First-principles data

- CdHgZn2S4 (space group Pm), neutral Cd antisite on the Zn site (Cd_Zn) (site 2 of 2), 32-atom host supercell, chemical potentials taken from the elemental phases: GGA-PBEsol defect formation enthalpy ΔHf 0.26 eV
- BaPdAsO5 (space group C2/c), As-site Te (Te_As), substituted fraction x = 1/4: r²SCAN (remark: doubtful) total spin magnetic moment of the cell 0.333 Bohr magnetons, max. atomic spin moment ms 0.099 Bohr magnetons
- Na2NiPbO4 (space group P2/m): r²SCAN (remark: doubtful) calculated widest gap in the density of states around EF 1.449 eV
- CaZn2TeO6 (space group R3), S substituting for O (site 1 of 2), 1 in 24: HISS calculated widest gap in the density of states around EF 4.187 eV, calculated HOMO-LUMO gap 4.187 eV
- KIn2ClBr2 (space group I4/mmm): GGA-PBEsol average electron effective mass 0.30 m_e
- BaY2O2 (space group I4/mmm), (101) surface, 7.7 Å film: GGA-PBEsol surface energy 0.71 J m-2
- L12 TiPd3 (space group Pm-3m): DFT-LDA DOS within ~0.2 eV of EF 0.652 states/eV per atom, average vF 1.941 10⁵ m/s
- Ca2Pt4Ga3Al (space group P-4m2), neutral Pt vacancy (site 2 of 3), 30-atom cell, from the pure elements: HSE (remark: doubtful: it includes the strain energy of another functional's geometry) defect formation enthalpy ΔHf 2.23 eV
- NbFe2 (space group Fd-3m), Fe-site Cu (Cu_Fe), substituted fraction x = 1/16: HSE (remark: doubtful) total spin magnetic moment of the cell 36.13 Bohr magnetons
- YPt2In (space group P21/m), (100) slab, 10.5 Å thick: r2SCAN+SOC (remark: doubtful) DOS within ~0.2 eV of EF 0.483 states/eV per atom
- CdZnS2 (space group Cm), (010) slab, 5.9 Å thick: PBEsol+D3 ionization potential (IP) 5.96 eV
- paramontroseite VO2 (space group Pnma), (100) surface, 13.9 Å film: r²SCAN E_vac − EF 5.94 eV [experiment: VO2 (P21/c): work function = 4.81 eV]
- Ag2CdSnSSe3 (space group Cm), Sn-site Cr (Cr_Sn), substituted fraction x = 1/4: r2SCAN+rVV10 calculated widest gap in the density of states around EF 0.289 eV, calculated HOMO-LUMO gap 0.289 eV
- vacancy-ordered double perovskite Cs2TeBr6, (111) slab, 18.8 Å thick: r²SCAN electron affinity 3.80 eV
- Sr4MgZn3 (space group Pmm2), Sr-site Ca (Ca_Sr) (next to 7 Zn), substituted fraction x = 1/16: GGA-PBEsol substitution energy -0.04 eV
- CoAsO4 (space group Imma), (110) slab, 8.0 Å thick: HSE12 electron affinity 4.09 eV